crystal, symmetry, system, functional, result
monoclinic La(OH)3·5H2O, "Cm, #8", compare: mixture, DFT-PBE, E_g (PBE) 4.46 eV
SrGaSn2, P4/nmm, -, DFT-r2SCAN, cell volume per atom 29 Å3/atom